Calculated properties

Formula; Symmetry; Method; Remark; Energy of mixing from FrLiHgSe2 and FrLiHgTe2 in the I-4m2 structure [meV/atom]
monoclinic Hg2Li2Fr2TeSe3; C2; r²SCAN+D3(BJ); doubtful: it includes the strain energy of another functional's geometry; 7.272